r2SCAN run on B2 ScMg, (100) surface plane, top layer Mg, then Sc finished: work function = 3.5 eV